First-principles data

Formula; Method; Remark; out-of-plane height of Au above the monolayer's outer atomic plane in the 0 charge state [Å]; Bader net charge on gold in charge state 0 [e]; Total spin moment, charge state -1 [Bohr magnetons]; Shortest Au–Se bond length, charge state -1 [Å]; out-of-plane height of Au above the monolayer's outer atomic plane in the -1 charge state [Å]; Bader net charge on gold in charge state -1 [e]
Au/2H-WSe2 (adatom on a free-standing monolayer, εxx = εyy = +2%); DFT-HSE06; such sites, shapes and spins missed their lab check; 2.38; -0.12; 0.0; 2.96; 2.29; -0.43